Simulation summary

Within PBEsol, a (010)-oriented surface of monoclinic InAlB$_2$Sb$_4$ (Cm) (film 6.1 angstroms in thickness) is found to have an electron affinity of 3.95 eV.